DFT results

According to MS0, the point defect Cl_{Br} in MnFrBr3 (space group P6_3/mmc) (1 out of 18) (remark: not the ground state; doubtful: it includes the strain energy of another functional's geometry) has a substitutional energy of -0.4 eV. According to MS-PBEl, Pd substituting for Ir in L12 TaIr3 (space group Pm-3m) (1 in 24) (remark: doubtful: it includes the strain energy of another functional's geometry) has a substitutional energy of 0.5 eV. According to DFT (PBEsol), the point defect P_{Zn} in kesterite SnZnCu2S4 (1 out of 4) has a substitutional energy of 3.2 eV. According to SevenNet-0+D3(BJ) (machine-learned potential), the point defect Sb_{Cd} in CdCu2SiS4 (space group Pmn2_1) (1 out of 4) (remark: doubtful) has a substitutional energy of 1.4 eV.